compound	space group	system	theory	remark	Debye temperature from elastic constants [K]
Hf2Ni2GaBi	P-4m2	-	DFT (r2SCAN)	-	329.8
BaZn2	Imma	-	DFT (PBEsol)	-	151.9
MgNbCo2	Fm-3m	-	DFT (r2SCAN)	-	483.7
LiCdBN2	I-4m2	-	DFT (LDA)	-	303.2
NaSrSbCl6	P312	on the lattice of NaCaSbCl6	DFT (PBEsol)	-	173.6
Zr2Ti2Au	Cmmm	-	DFT (PBEsol)	-	285.7
CsRb3P2Br10	Pmm2	on the lattice of CsRb3P2Cl10	hybrid DFT (HSE06)	-	158.8
Ba2BiAsO6	R-3	on the lattice of Ba2BiSbO6	DFT (r2SCAN)	doubtful	356.4
Al4GaAs5	I-4	-	PET-MAD-S 1.6 (machine-learned potential)	-	367.3
Ta5Mo3	P4/mmm	-	DFT (PBEsol)	doubtful: it relaxed to a cell whose proportions differ from the given one's by over 8%	272.6
In3GaAl2As6	C222	-	SevenNet-l3i5 (machine-learned potential)	-	259.4
Mg2NbO3	C2/m	-	MACE-MPA-0 (machine-learned potential)	-	569.9
VMnCoPd	Pmmm	-	DFT (LDA)	doubtful	553.9
BaAu2	Cmmm	-	BLYP	-	140.9
AuSnSb	P3m1	-	PET-OMAD-S (machine-learned potential)	-	118.3
Sn3PtS7Te	R3m	-	DFT (PBEsol)	-	250.2
SrCd2YTe4	P2/m	-	hybrid DFT (HSE06)	-	165.1
Cu4AgAl	C2/m	-	DFT (PBEsol)	-	318.2
CoRu2	Cmcm	on the lattice of CoNi2	DFT (PBEsol)	-	712.0
CoIr4Fe3	I4/mmm	-	MACE-MPA-0 (machine-learned potential)	-	406.9
Mg2VO3	Immm	-	DFT (PBEsol)	-	820.8
MgMnRh2	Fm-3m	-	DFT (PBEsol)	not the ground state	381.1
Na2BeGeSb2	P3m1	-	DFT (PBEsol)	-	233.0
Sr2AgTl	P21/m	-	DFT (PBEsol)	-	100.3